At the r2SCAN level, an O atom (bonded to 4 Zn; 3.18 Å from the defect) at an O vacancy (charge 0; the missing O was bonded to 2 In and 2 Zn; nearest metals In at 1.7 Å, Zn at 1.8 Å, In at 2.4 Å, Ga at 3.0 Å and Zn at 3.5 Å) in amorphous InGaZnO4 (remark: such values missed their lab check; a learned potential made the glass; includes a lasting rearrangement of the glass) shows a ¹⁷O quadrupole coupling C_Q (eQV_zz/h) of 2.47 MHz and a η (EFG) of 0.22.